Simulation summary

wet-etch step in which aqueous H2O2 breaks the Sn-O bond of the SnO2 cluster model Sn(OH)3-OSn(OH)3 while keeping its own O-O bond, explicit solvation by 3 further H2O, 1 mol dm⁻³ etchant, mechanism in which the metal first coordinates the new ligand; ωB97M-V/SMD//B3LYP-D4 (remark: this method missed its lab check; the metal has fewer neighbors than in many solids, so may react far more easily than its film; the metal may hold too few waters; ωB97M-V's barriers on metals are below measured ones; forms with a further bridge, which can be much lower, were left out); electronic part (gas phase) of the Gibbs activation barrier at 25 °C: 39.6 kJ mol⁻¹; ΔΔG‡_solv (continuum model, 25 °C): 5.1 kJ mol⁻¹; ZPE contribution to ΔG‡ at 25 °C: -2.4 kJ mol⁻¹; thermal enthalpy part of the Gibbs energy barrier at 25 °C: -0.6 kJ mol⁻¹; entropic contribution (−TΔS‡) to the Gibbs free energy of activation at 25 °C: -0.6 kJ mol⁻¹